Calculated properties

At the r2SCAN+D3(BJ) level, a sheet of BiSb5Te9 (Cm) (2 layers) shows an electron effective mass m* of 0.10 m_0.
According to PBE+rVV10L, SSe5Sn3 (R3) has an electron effective mass m* of 0.27 m_0.